First-principles data

| compound | space group | case | method | remark | result |
|---|---|---|---|---|---|
| gaseous AlMe2Cl | - | name: chlorodimethylaluminium (DMAC) | PBE0-D3(BJ)//ωB97X-D3(BJ) | not checked against measurements | EA_ad 0.40 eV; anion vertical detachment energy 1.32 eV |
| amorphous indium zinc oxide with an atomic In:Zn ratio of 1:5 | - | O atom (bonded to 1 In and 2 Zn; 3.60 Å from the defect) at interstitial H (charge -1; as H on metal; nearest metals Zn at 1.6 Å, In at 2.1 Å, Zn at 2.6 Å, Zn at 3.2 Å and Zn at 3.2 Å) | HSE06 on r2SCAN geometries | such values missed their lab check; a learned potential made the glass; usually not the lowest form at this charge; the sign means little, as η is near 1 | ¹⁷O quadrupolar coupling constant C_Q 3.70 MHz |
| F atom elimination from gaseous CF3CH=CHF upon electron capture to leave the CF3CHCH⁻ anion | - | parent molecule: (E)-1,3,3,3-tetrafluoropropene | r2SCAN-D4//ωB97X-D3(BJ) | not checked against measurements | minimum energy thermochemically required for the reaction at 0 K 3.79 eV |
| CH3CH2CH(ads) → CH3CH2C(ads) + H(ads) on the Co(0001) surface | - | - | harmonic transition-state theory on r2SCAN+rVV10//rev-vdW-DF2 | the same calculation in rev-vdW-DF2 missed its lab check on barriers | log10(k_f/s⁻¹) at 200 °C 11.5; log10(k_f/s⁻¹) at 300 °C 11.8; log10(k_f/s⁻¹) at 400 °C 12.0; common logarithm of the rate constant of the back reaction in s⁻¹ per site, at 300 °C and unit coverages 7.1 |
| amorphous InGaZnO4 with 6.9 OH groups/nm² | - | surface Zn atom (bonded to 3 O, and to O of the adsorbate; 1.0 Å below the adsorbate-free surface's top heavy atom) beside reacted CO2 (turned into CHO3 (with OH from the slab, on In and Zn)), adsorbate coverage of 0.86 per nm² | HSE06 ΔSCF on r2SCAN+rVV10 geometries | its lab check passed, but had no case like this; one small patch, and a learned potential made the glass; the surface is metastable, as it has a lower form; its calibration, in a metal, may not carry over; other products may be lower | zinc 2p3/2 ionisation energy referred to the adsorbate-free surface's vacuum level after calibration against a single measured line 1026.92 eV |
| a-C:H with 36 at.% H (modeled as C96H54) | - | one NH3 molecule | rev-vdW-DF2 on r2SCAN+rVV10 geometries | not checked against measurements; the glass is a bond-switching model; for the intact gas, which may also react with the glass | incorporation energy at the lowest-energy site (relative to the isolated gas species, negative if bound, median of 5 supercells) -0.44 eV |
| peroxide defect (q = +2) formed by hole self-trapping in amorphous In-Ga oxide with In:Ga = 1:1 | - | on atoms within a few Å of an O site at the VBM, initially bonded to Ga (1.85 Å), In (2.02 Å) and In (2.22 Å) | DD-PBE0 | a learned potential made the glass; not checked against measurements, and a related check on crystals missed; a single hole may be bound too weakly; one site in one model | effective electron correlation energy (U) -1.31 eV |
| bcc W(110)/W(110) interface with 3.5 × 10¹⁴ C atoms/cm² between the two sides | - | sequence from the lowest layer up, close-packed atomic rows parallel to each other | r2SCAN + Landauer transport | this method missed its lab check on sharp joins of pure metals; an idealized interface | RA product 0.597 fΩ m²; mean electron reflectivity 32.3 %; G/A (Landauer) 0.5417 ×10¹⁵ S/m² |
| alpha-Al2O3 | R-3c | Zn on Al's site, in its lowest form at each charge | DFT-HSE06 | the supercell may bias an open shell's anisotropy; not checked against measurements | biaxial strain coefficient of the formation energy, (001) plane, tensile strain positive, charge state q = 0 -121 meV/%; dE_f/dε for uniaxial stress ∥ [100] (ε > 0 in tension, q = 0, min. over orientations) -59 meV/%; dE_f/dε for uniaxial stress ∥ [100] (ε > 0 in tension, q = 0, max. over orientations) -27 meV/% |
| dissociative ionization of gaseous MnO2Cl into MnO2 + Cl⁺ + 2 e⁻ by electron impact | - | - | r2SCAN-D4//ωB97X-D3(BJ) | not checked against measurements; a ground state's spin is unsure | minimum energy thermochemically required for the reaction at 0 K 16.56 eV |
| a vacancy of Al paired with O in place of N at the 180° domain wall on (21-30) in wurtzite AlN | - | an IDB* with a kink every 2½ cells, whose step moves those kinks, charge -2, defect at (0.333, 0.667, 0) and (0.333, 0.667, -0.5) of the non-polar parent's cell, one defect per 82 Å² of wall | PBEsol on r2SCAN+rVV10 geometries | not checked against measurements | E_b of the pristine domain wall (same wall area) 0.940 eV |
| Rh(C2H4)2(acac) adsorbed on Rh(111) precovered with 23.5 B per nm² | - | 1.57 nm² cell, acac: acetylacetonate | optB88-vdW//rev-vdW-DF2 | the same calculation in rev-vdW-DF2 missed its lab check on clean surfaces; an adsorbed state may be short-lived; it may split as it lands; the layer has a lower arrangement that the search missed; the search may have missed a lower arrangement of the layer; it binds differently on the clean surface | shift in adsorption energy vs. the clean surface (positive if weaker) 0.38 eV |
| CaTiO3 in its perovskite form | - | (110) film clamped to the lattice of SrRuO3, space group Pna21, pseudocubic axes a ≤ b | DFT-PBEsol | not checked against measurements; the cell is polar, so this may be a frozen ferroelectric's response | ionic polarization P_ion (nominal charges) 17.7 μC/cm² |
| a-Si3N4 with mixed NH2/NH termination (restructured, HCl uptake of 3.4 molecules nm⁻²) | - | simulation cell with a 1.16 nm² cross-section parallel to the surface | r2SCAN+rVV10 | a rebuilt layer, which a real surface needn't reach; from a provisional projection; one patch of a glass that a learned potential made | average H–N ICOHP of added H bonded to 1 N -8.80 eV; mean BO(H–N) by ICOBI, added H bonded to 1 N 0.81 |
| single-atom Nb on a suspended graphene sheet with a 4O-substituted divacancy rim | - | - | r2SCAN+rVV10 | this method missed its lab check; a lower state that displaces an atom of the sheet isn't counted | −ΔE_ads at the most stable site, relative to the free atom 4.30 eV; formation energy at the most stable site, referenced to bulk Nb 2.46 eV; energy of the lowest-energy site referenced to the adatom on the pristine sheet -3.06 eV |
| the gas-phase dissociative electron attachment e⁻ + SiMe3(SH) → SiMe3 + SH⁻ | - | - | CCSD(T)//ωB97X-D3(BJ) | not checked against measurements | minimum energy thermochemically required for the reaction at 0 K 1.79 eV |
| greenockite (CdS) | - | substitutional P on the S site (P_S) | DFT-HSE06 | a charge may not be stable; not checked against measurements | FWHM at 300 K of the luminescence from electron capture by a centre of charge 0 0.36 eV |
| SiMe3(NMe2) adsorbed on fluorinated monoclinic HfO2(001), with 7.6 bridging F per nm² | - | coverage 0.95 per nm², intact | RPBE-D3//r2SCAN+rVV10 | not checked against measurements; one of several forms of this termination; the surface is metastable, as it has a lower form | E_ad (negative values indicate attraction to the surface) -1.07 eV |
| Cu_i in a-Si:H ([H] = 10 at.%) | - | averaged over cells with only the lowest-energy site of each counted | DFT-r2SCAN | not checked against measurements; a learned potential made the glass; charge or spin leaves the guest in some cells | donor level (0/+) above E_v 0.64 eV; acceptor level (−/0) above E_v 0.79 eV |
| amorphous Ta2O5 with 4.7 OH/nm² | - | reaction OH* + EtOH → OEt* + H2O (EtOH = ethanol), 10 Pa gas pressure, 1.27 nm² cell | transition-state theory on r2SCAN+rVV10 | not checked against measurements; one patch of a glass that a learned potential made; the slab has a lower form | k_B T² d ln k_des/dT for the gaseous product at 250 °C 0.52 eV; log10 of the product desorption prefactor in s⁻¹ (250 °C) 15.7; log10(k_des/s⁻¹) of the gaseous product at 250 °C 10.7 |
| the reaction CH3CH2CH2C* → CH3CH2CHC* + H* on Ni(111) | - | - | optB88-vdW//rev-vdW-DF2 | not checked against measurements | ΔE_rxn (species adsorbed separately) 0.11 eV |
| antipolar orthorhombic (Pbca) ZrO2 doped with 6.25 cat.% Ge | - | in-plane lattice fixed to the polar phase's (111) plane at 0% biaxial strain, most stable orientation of this phase, one Zr30Ge2O64 special quasirandom structure | HSE06 on r2SCAN+rVV10 geometries | not checked against measurements | computed VBM–CBM gap (counting any defect levels) 4.9 eV |
| monoclinic (P21/c) HfO2 with N on 6.25% of the anion sites and compensating vacancies on 3.12% of the O sites | - | stress-free, Hf32O58N4 cell | DFT-r2SCAN | not checked against measurements | pseudocubic lattice parameter, shortest axis 5.133 angstrom; pseudocubic lattice parameter b_pc, with a_pc ≤ b_pc ≤ c_pc 5.177 angstrom; largest of the three pseudocubic cell lengths 5.305 angstrom |
| La-doped tetragonal (P42/nmc) HfO2 with La on 6.25% of cation sites and compensating vacancies on 1.56% of O sites | - | in-plane lattice fixed to the polar phase's (111) plane at -1% biaxial strain, most stable orientation of this phase, one Hf30La2O63 special quasirandom structure | DFT-PBEsol | not checked against measurements; the tetragonal cell is distorted, and is tetragonal only on average | pseudocubic lattice parameter, shortest axis 5.099 angstrom; pseudocubic lattice parameter b_pc, with a_pc ≤ b_pc ≤ c_pc 5.107 angstrom; largest of the three pseudocubic cell lengths 5.143 angstrom |
| rutile SnO2 | P42/mnm | N on O's site, charge +2, spin 1/2, about C1 symmetry, nucleus: Sn with 6 O at 2.01 to 2.20 Å, 2.93 Å from the atom with the most spin | DD-PBE0 on HSE06 geometries | this charge is never the stable one | atomic spin population (Voronoi partitioning) 0.010 electrons |
| polar Pca2₁ HfO2 containing Nd on 6.25% of cation sites together with compensating O-site vacancies on 1.56% of O sites | - | fully relaxed, single Hf30Nd2O63 SQS | DFT-HSE06 | not checked against measurements; 4f levels left out | computed VBM–CBM gap (counting any defect levels) 5.0 eV |
| gaseous InMe2(NEt2)⁻ | - | doublet, anion of: (diethylamido)dimethylindium | ωB97X-D3(BJ) | - | centre-to-ligand In–C distance 2.220 angstrom; d(In–N) 2.156 angstrom; ∠C–In–C 110 deg; min ∠C-In-N 103 deg; largest C–In–N bond angle 108 deg |
| the first transition state in the aqueous cleavage of the Si-N bond of Si(OH)3-NHCH3 (a cluster model of SiCN) by water | - | 3 further explicit waters, in pure water, associative path; at this point: Si-O forms and H transfer | ωB97M-V/SMD//B3LYP-D4 | - | Wiberg bond index (WBI) for the Si-N bond to the departing group 0.43; intrinsic atomic orbital (IAO) charge on the Si center 1.83 e; IAO partial charge of the leaving nitrogen atom -0.62 e; Si-O Wiberg bond order (forming bond) 0.36 |
| dehydrated a-SiO2 (1.4 free OH nm⁻², strained and exposed Si) | - | reaction SiHCl3 → SiCl3* + H*, cell footprint 1.45 nm² | HSE06-D3(BJ)//r2SCAN+rVV10 | r2SCAN+rVV10 missed its lab check on barriers; one patch of a glass that a learned potential made; the slab has a lower form | barrier height measured from the adsorbed state 0.74 eV; apparent activation energy relative to the separated reactants 0.02 eV |
| gas-phase reaction Ti(NH2)2(NMe2)2 → Ti(NH2)(NMe2)2 + NH2 | - | - | PBE0-D3(BJ) | not checked against measurements | bond-breaking enthalpy at 298 K 356.3 kJ/mol; reaction entropy at a temperature of 298 K and a pressure of 1 bar 165 J/(mol K) |
| the Pt adatom on Si-terminated I4/mmm Pt2Si(110) | - | ideal cut, lowest-energy termination | PBEsol + transition-state theory with r2SCAN vibrations | the same calculation in r2SCAN missed its lab check on pure metals' adatoms; the barrier is too low for transition-state theory | log10[D_d (cm²/s)] along [-110] at T = 300 °C -4.3; log10 surface mass diffusivity δD [cm³/s], stoichiometric crystal, [-110] direction, 100 °C -22.4; log10 surface mass diffusivity δD [cm³/s], stoichiometric crystal, [-110] direction, 300 °C -18.3; log10 surface mass diffusivity δD [cm³/s], stoichiometric crystal, [-110] direction, 400 °C -17.2 |
| silicon (100)-(2×1) with a single chlorine on each dimer atom | - | etch step (*Si)SiCl3 + *Si-Cl → *Si-*Si + SiCl4(g), where the two that stay were already bonded before the step (SiCl4 leaving, with a neighbour's Cl; once the site has reacted with 2 HCl), simulation cell with a 1.18 nm² cross-section parallel to the surface | transition-state theory on r2SCAN+rVV10 | this method missed its lab check on barriers; includes the strain of a crowded layer | log10(k [s⁻¹]) of the activated step at 25 °C -11.9; log10(k [s⁻¹]) of the activated step at 250 °C -1.0; log10(k [s⁻¹]) of the activated step at 600 °C 4.8 |